DFT results

Task: estimate the DFT-r2SCAN result for PdPt3Al8 [Pm-3m].
Answer: reflectance at 589 nm 87.32 %, extinction coefficient at 589 nm 3.518 and extinction coefficient at 193 nm 1.639

Task: estimate the DFT-r2SCAN result for Ba3Ni2O6 [I4/mmm] (-2.4% biaxial strain in the (100) plane, other dimensions held).
Answer: mean distance to the nearest neighbour 2.120 Å, shortest distance from Ba to its first shell of neighbours 2.629 Å and longest distance from Ba to its first shell of neighbours 2.791 Å

Q: What does mTASK give for TeSe3O [P1]?
A: The mean electron mass is 1.14 m_e.

Task: estimate the optB88-vdW result for Pt3Ir2Co5 [P3m1] (under biaxial strain of +2.25% in the (0001) plane).
Answer: net moment 0.92 μB/atom